First-principles data

## CaNi2AlGa (space group I-4m2)
PBEsol+DMFT results
calculated energy band gap: 0.00 eV

## La4NiO8 (space group Cmmm), uniaxial strain ∥ [001]: +0.5%
PBEsol results
remark: doubtful: the cell may not be fully relaxed
calculated energy band gap: 0.65 eV